{"formula": "titanium manganese antimonide (Ti₄MnSb₂)", "sg": "I4/mcm, #140", "xc": "r2SCAN", "magnetization M [μB/atom]": 0.13}
{"formula": "Cs2UCl5F", "sg": "Cm", "xc": "r2SCAN+U", "magnetization M [μB/atom]": 0.22}
{"formula": "Sr2ZnUS5", "sg": "Cmc21", "xc": "r2SCAN", "magnetization M [μB/atom]": 0.00}
{"formula": "C₁₂H₈Br₂N₄Ni", "sg": "P1̄, #2", "xc": "r2SCAN+rVV10", "magnetization M [μB/atom]": 0.00}
{"formula": "barium tin iridium oxide (Ba₂SnIr₃O₁₂)", "sg": "C2, #5", "xc": "r2SCAN", "magnetization M [μB/atom]": 0.00}
{"formula": "cesium mercury manganese chloride (Cs₃Hg₂MnCl₉)", "sg": "R3̄m, #166", "xc": "r2SCAN+U+rVV10", "magnetization M [μB/atom]": 0.00}
{"formula": "In₂O₂F₆", "sg": "Fmmm, #69", "xc": "r2SCAN+rVV10", "magnetization M [μB/atom]": 0.10}
{"formula": "Sc5Ni2In4", "sg": "Pbam", "xc": "r2SCAN", "magnetization M [μB/atom]": 0.00}